Computed values

| formula | symmetry | system | functional | remark | result |
|---|---|---|---|---|---|
| MoS5Te3W3 | Pm, monoclinic | Cl_S (site 4 of 5), on 1 of 10 sublattice sites | GGA-PBEsol | doubtful | total magnetic moment per cell 0.000 μ_B; largest atomic spin magnetic moment 0.000 μ_B |
| RbYTlInI6 | R3 | - | LDA | - | directional harmonic mean hole mass ⟨1/m_h*⟩⁻¹ 0.741 mₑ |